RPBE//r2SCAN+rVV10 predicts that the reaction YH* + F* + H2(g) → YH2* + HF(g) at a top Y atom (originally bonded to 8 F) on (010) facet of YF3 (in-plane supercell area: 1.66 nm2) (remark: not checked against measurements) has a reaction energy of the ligand's uptake of 1.81 eV.

ωB97M-V/SMD//B3LYP-D4 with no outer waters predicts that the aqueous conversion of [MoF2(OH)2(H2O)2] (distorted octahedral, triplet) to [MoF2(OH)2(H2O)] (trigonal bipyramidal, triplet) (balancing H2O in the liquid state) (remark: not checked against measurements) has a standard Gibbs energy change at 25 °C of 7.7 kJ/mol.

HSE06 hybrid DFT gives Al on Si's site next to N on O's site in alpha-quartz SiO2 [P3221] (charge 0, spin 1, about C1 symmetry, nucleus: O with 2 Si at 1.59 to 1.63 Å, 2.72 Å from the atom with the most spin) an isotropic ¹⁷O hyperfine coupling a of -2.65 MHz, an axial ¹⁷O hyperfine coupling b (A∥ = a + 2b) of -1.05 MHz, a quadrupole coupling eQVzz/h of ¹⁷O of -5.10 MHz, a field-gradient asymmetry η of 0.33, a net spin on the atom (in its Voronoi cell) of 0.013 electrons and a net s spin on the atom (in its PAW sphere) of 0.001 electrons.

r2SCAN meta-GGA gives an In atom (neighbours O at 2.10, 2.20, 2.23, 2.24 and 2.25 Å; H at 1.96 Å; nearest metal Zn at 3.08 Å; 1.96 Å from the defect) at an O vacancy holding one H (charge -1; as H on metal; the missing O was bonded to 3 In; nearest metals In at 1.5 Å, In at 2.2 Å, Ga at 2.5 Å, In at 2.7 Å and In at 3.5 Å) in amorphous multicomponent oxide with In, Ga and Zn cations in a mole ratio of 3:1:2 (remark: not checked against measurements; a learned potential made the glass; it may ionize in a larger cell; metals trap two of the electrons, and in HSE06 such forms are almost never as stable as charge +1; includes a lasting rearrangement of the glass; without the cell's charged background, about 0.2 eV higher per unit of positive charge; with the core hole its sign may differ) an initial-state In 1s binding-energy shift (relative to its element's mean in the defect-free film) of 0.10 eV and an initial-state In 1s binding-energy shift (relative to the same atom without the defect) of 0.37 eV.

RPBE at r2SCAN's lattice gives C on Si's site next to interstitial N in diamond cubic Si [Fd-3m] (charge 0, C1 symmetry, local vibrational mode: the highest of 5) a harmonic wavenumber (64-site cell, one k-point) of 838 cm-1.

r2SCAN+rVV10 gives the reaction SiCl2(g) + CH3* → CH2(SiHCl2)* (insertion in a surface bond) at a surface Si atom on otherwise H-covered 4H-SiC(0001) (a neighbouring Si bears H, 0.98 nm² cell) a length of the new Si-C bond in the product of 1.86 Å and a length of the new Si-H bond in the product of 1.47 Å.

PBEsol with a finer k-mesh on r2SCAN+rVV10 geometries predicts that a shorted capacitor of tetragonal (P4mm) BaTiO3 (001) between RuO2-ended SrRuO3(001) electrodes (17 cation planes thick, ending in BaO, cubic perovskite SrRuO3 strained to fit the film, abrupt single-domain model, with Ca in place of all the outermost cations at its top interface, polarized away from the top interface) (remark: the same calculation in HSE06 missed its lab check; sensitive to spin; a band edge is near the Fermi level in r2SCAN+rVV10, so carriers may spill into the film) has an electron barrier (interface that the polarization points away from) of 0.79 eV, an electron barrier (interface that the polarization points toward) of 0.08 eV, a hole barrier (interface that the polarization points away from) of 1.01 eV and a hole barrier (interface that the polarization points toward) of 1.72 eV.

one-shot HSE06 on r2SCAN+rVV10 orbitals and geometries predicts that an isolated slab with 5 metal-atom layers built from bulk ferroelectric Pca21 ZrO2 in the (111) orientation (P ∥ c, 1 NH3(ads) per face, 46 Å² cell) (remark: this method missed its lab check; sensitive to the arrangement of H; the k-mesh can miss a band edge) has an ionisation energy (from the bulk band edge, polarization's positive face) of 6.09 eV and an ionisation energy (from the bulk band edge, polarization's negative face) of 7.50 eV.